Calculated properties

## Tc4ScGe2 (P42/mnm), He_i
DFT (PBEsol) results
binding energy of one added He atom: -2.18 eV
volume that one added He atom takes up: 4.7 Å³
change of the cell's net moment with one He atom added: 0.00 μB